We ran PBEsol + Landauer transport on fcc-Ir(111)/Si/fcc-Ir(111) with an interfacial Si areal density of 6.9 nm⁻² (from bottom to top, no twist between close-packed directions, aligned leads) (remark: the same calculation in r2SCAN missed its lab check on sharp joins of pure metals; an idealized interface) and found that its resistance–area product (RA) is 0.623 fΩ m², its electron reflection coefficient R (mean) is 54.1 % and its Landauer conductance per unit area is 0.8693 ×10¹⁵ S/m².
We ran LAK + Landauer transport on a junction of two bcc Mo(110) electrodes separated by O at 7.1 atoms per nm² (lower layer first, close-packed rows parallel) (remark: the same calculation in r2SCAN missed its lab check on sharp joins of pure metals; an idealized interface; a lower structure may exist) and found that its resistance–area product (RA) is 1.05 fΩ m², its electron reflection coefficient R (mean) is 54.0 % and its Landauer conductance per unit area is 0.5139 ×10¹⁵ S/m².
We ran r²SCAN + Landauer transport on hcp Ru(0001) / 3.5 Cl atoms nm⁻² / hcp Ru(0001) (lower layer first, close-packed rows parallel) (remark: this method missed its lab check on sharp joins of pure metals; an idealized interface; a lower structure may exist) and found that its resistance–area product (RA) is 0.396 fΩ m², its electron reflection coefficient R (mean) is 40.2 % and its Landauer conductance per unit area is 1.015 ×10¹⁵ S/m².
We ran r²SCAN + Landauer transport on the asymmetric 51.7° grain boundary (6 -8 5)/(2 0 -1) (Σ25) in CsCl-type RuAl (remark: this method missed its lab check on pure metals' clean boundaries; a form of nearly equal energy has another resistance) and found that its resistance–area product (RA) is 1.43 fΩ m², its mean electron reflectance with the (6 $\bar{8}$ 5) grain as the incident side is 66.5 %, its mean electron reflectance with the (2 0 $\bar{1}$) grain as the incident side is 65.4 % and its Landauer conductance per unit area is 0.4624 ×10¹⁵ S/m².
When the CoSi$_2$/O/CoSi$_2$ stack (fluorite (111) leads, both Si-terminated, 27.8 O atoms/nm²) (from bottom to top, no twist between close-packed directions, aligned leads) is calculated with LAK + Landauer transport (remark: the same calculation in r2SCAN missed its lab check on sharp joins of pure metals; an idealized interface; may not be converged; tunneling, so only an order of magnitude; a lower structure may exist), the resistance–area product (RA) is 15200 fΩ m², the electron reflection coefficient R (mean) is 100 % and the Landauer conductance per unit area is 6.565e-05 ×10¹⁵ S/m².
When the Σ3 (11-1)/(-1-15)[1-10] asymmetric tilt grain boundary in rock-salt ZrN is calculated with r²SCAN + Landauer transport (remark: this method missed its lab check on pure metals' clean boundaries; a lower structure may exist; may not be converged), the resistance–area product (RA) is 1.90 fΩ m², the mean electron reflectance with the (11$\bar{1}$) grain as the incident side is 69.3 %, the mean electron reflectance with the ($\bar{1}$$\bar{1}$5) grain as the incident side is 66.9 % and the Landauer conductance per unit area is 0.3583 ×10¹⁵ S/m².
When a junction of two bcc W(110) electrodes separated by S at 7 atoms per nm² (lower layer first, close-packed rows parallel) is calculated with PBEsol with spin–orbit coupling + Landauer transport (remark: the same calculation in r2SCAN missed its lab check on sharp joins of pure metals; an idealized interface), the resistance–area product (RA) is 1.72 fΩ m², the electron reflection coefficient R (mean) is 56.2 % and the Landauer conductance per unit area is 0.3273 ×10¹⁵ S/m².
We ran LAK + Landauer transport on the fcc Cu(111) / 7.5 Si atoms per nm² / fcc Cu(111) junction (listed from the bottom up, close-packed rows parallel, the two leads twinned) (remark: the same calculation in r2SCAN missed its lab check on sharp joins of pure metals; an idealized interface; a lower structure may exist) and found that its resistance–area product (RA) is 0.309 fΩ m², its electron reflection coefficient R (mean) is 25.7 % and its Landauer conductance per unit area is 0.8308 ×10¹⁵ S/m².
We ran r²SCAN + Landauer transport on the Σ3 [1$\bar{1}$0] (552)/(112) asymmetric tilt boundary in fcc rhodium (remark: this method missed its lab check) and found that its resistance–area product (RA) is 0.176 fΩ m², its mean electron reflectance with the (552) grain as the incident side is 28.2 %, its mean electron reflectance with the (112) grain as the incident side is 29.3 % and its Landauer conductance per unit area is 1.634 ×10¹⁵ S/m².
When the rock-salt TiN(001) / bcc W(110) junction (from bottom to top, interface supercell of 12:15 surface cells, strain no more than 1.7%, close-packed rows 8° off those of the crystal before) is calculated with PBEsol with spin–orbit coupling + Landauer transport (remark: the same calculation in r2SCAN missed its lab check on sharp joins of pure metals; an idealized interface), the resistance–area product (RA) is 1.65 fΩ m², the ⟨R⟩ for electrons incident from the bottom TiN is 67.8 %, the mean electron reflectance for downward incidence from the upper W is 51.1 % and the Landauer conductance per unit area is 0.3593 ×10¹⁵ S/m².
When the L12 Al3Sc(111) / 11.5 C atoms per nm² / L12 Al3Sc(111) junction (listed from the bottom up, close-packed rows parallel, the two leads aligned) is calculated with r²SCAN + Landauer transport (remark: this method missed its lab check on sharp joins of pure metals; an idealized interface), the resistance–area product (RA) is 2.96 fΩ m², the electron reflection coefficient R (mean) is 61.5 % and the Landauer conductance per unit area is 0.2079 ×10¹⁵ S/m².
We ran r²SCAN + Landauer transport on the Σ9 (111)/(-1-15)[1-10] asymmetric tilt grain boundary in rock-salt TiN (remark: this method missed its lab check on pure metals' clean boundaries; a lower structure may exist; may not be converged) and found that its resistance–area product (RA) is 1.73 fΩ m², its mean electron reflectance with the (111) grain as the incident side is 70.1 %, its mean electron reflectance with the ($\bar{1}$$\bar{1}$5) grain as the incident side is 66.6 % and its Landauer conductance per unit area is 0.3948 ×10¹⁵ S/m².